Calculated properties

r²SCAN+rVV10 gives AgTe5 [Cmcm] a theoretical density of 7.03 g/cm³, an energy above the convex hull of competing phases of 22 meV per atom, an atomization energy per atom of 2.61 eV per atom and a density of states at the Fermi energy of 0.53 per eV per atom.